First-principles data

Task: estimate the r2SCAN result for CaLa2Ni2 in P4/mbm.
Answer: states at the Fermi level per eV per atom of its element (Ca 3d) 0.56, states at the Fermi level per eV per atom of its element (La 5d) 1.17, states at the Fermi level per eV per atom of its element (La 4f) 0.11 and states at the Fermi level per eV per atom of its element (Ni 3d) 0.31

Task: estimate the HSE06 result for aluminum titanium tantalum oxide (AlTiTaO6) in P4_2nm, No. 102.
Answer: calculated band gap 3.67 eV

Task: estimate the r2SCAN result for ZrNb2Ir in F-43m.
Answer: interband ε2 (3 eV) 19 and interband ε2 (5 eV) 13

Q: What does r²SCAN+rVV10 give for rubidium cadmium iridium chloride (RbCdIrCl6) in P312, No. 149?
A: The calculated least direct gap with spin-orbit coupling is 2.43 eV.